Computed values

With r²SCAN, we obtain for trigonal ZnNi13Ge8 in P3121 a number of 3d electrons per nickel atom in filled states of 8.9, an E_F-referenced center of mass of the occupied Ni 3d partial DOS of -2.30 eV, a number of 3d electrons per zinc atom in filled states of 9.9, an E_F-referenced center of mass of the occupied Zn 3d partial DOS of -7.88 eV, a number of 4s electrons per germanium atom in filled states of 1.5 and an E_F-referenced center of mass of the occupied Ge 4s partial DOS of -9.82 eV.